Calculated properties

Within GGA-PBE, Ag$_2$AuI$_3$ [P$\bar{3}$m1, #164] (remark: doubtful: it includes the strain energy of another functional's geometry) is found to have an enthalpy of formation of -0.11 eV per atom. Within PET-OMat-S (machine-learned potential), HfTiW$_2$Si$_4$ [Pmm2, #25] is found to have an enthalpy of formation of -0.25 eV per atom. CaMnSi [P4/nmm, #129] was studied in MACE-MPA-0 (machine-learned potential), where its enthalpy of formation equals -0.39 eV per atom. Within LDA, Al2B3N5 [R3m] (remark: doubtful: it includes the strain energy of another functional's geometry) is found to have an enthalpy of formation of -1.36 eV per atom. Cu$_4$In$_3$Sn [Pmm2, #25] was studied in r²SCAN (remark: doubtful: it includes the strain energy of another functional's geometry), where its enthalpy of formation equals 0.04 eV per atom. Hf$_2$CoNi$_2$Si$_4$ [Imm2, #44] was studied in GGA-PBEsol (remark: doubtful: it includes the strain energy of another functional's geometry), where its enthalpy of formation equals -0.35 eV per atom. IrAg [P$\bar{6}$m2, #187] was studied in WC (remark: doubtful: it includes the strain energy of another functional's geometry), where its enthalpy of formation equals 0.40 eV per atom. SrPd$_2$As$_2$ [P4/nmm, #129] was studied in SevenNet-l3i5 (machine-learned potential), where its enthalpy of formation equals -0.79 eV per atom. Hf$_3$WC$_4$ [Pm$\bar{3}$m, #221] was studied in GGA-PBEsol, where its enthalpy of formation equals -0.73 eV per atom. AlBi₂O₆Ti [Amm2, orthorhombic] was studied in MACE-MPA-0 (machine-learned potential), where its enthalpy of formation equals -2.20 eV per atom. Within r²SCAN, Cd$_2$BiCl [R$\bar{3}$m, #166] is found to have an enthalpy of formation of -0.33 eV per atom. Within GGA-PBEsol, Na$_2$LiSbO$_4$ [P$\bar{6}$m2, #187] (remark: doubtful: it includes the strain energy of another functional's geometry) is found to have an enthalpy of formation of -1.33 eV per atom. Within vdW-DF, Ir5Sn7 [I4mm] is found to have an enthalpy of formation of -0.10 eV per atom. Within GGA-PBEsol, PbZnSSe [P3m1, #156] is found to have an enthalpy of formation of -0.47 eV per atom. SrCaMn2Bi4 [P4mm] was studied in GGA-PBEsol (remark: not the ground state; doubtful: it includes the strain energy of another functional's geometry), where its enthalpy of formation equals -0.22 eV per atom. Within optB88-vdW, PbSi2N4 [P21/m] is found to have an enthalpy of formation of -0.33 eV per atom. Ta$_4$MoC$_5$ [R$\bar{3}$m, #166] was studied in SevenNet-l3i5 (machine-learned potential), where its enthalpy of formation equals -0.49 eV per atom. MoNi [P4/mmm, #123] was studied in GGA-PBEsol (remark: doubtful: it includes the strain energy of another functional's geometry), where its enthalpy of formation equals 0.10 eV per atom. Within LDA, AgCu$_2$Ga [P4/mmm, #123] (remark: doubtful: it includes the strain energy of another functional's geometry) is found to have an enthalpy of formation of -0.02 eV per atom. Th$_2$N$_2$Te [I4/mmm, #139] was studied in SevenNet-0+D3(BJ) (machine-learned potential), where its enthalpy of formation equals -1.91 eV per atom. NbPtS$_4$ [P2/m, #10] was studied in r²SCAN+D3(BJ), where its enthalpy of formation equals -0.74 eV per atom. Cu$_5$HgSbO$_6$ [P$\bar{3}$1c, #163] was studied in GGA-PBE (remark: doubtful), where its enthalpy of formation equals -0.60 eV per atom. TiMoSe$_4$ [P$\bar{3}$m1, #164] was studied in PET-MAD-S 1.6 (machine-learned potential) (remark: doubtful: it includes the strain energy of another functional's geometry), where its enthalpy of formation equals -0.89 eV per atom. GeBiGaTe$_4$ [I$\bar{4}$m2, #119] was studied in PET-MAD-S 1.6 (machine-learned potential), where its enthalpy of formation equals -0.04 eV per atom.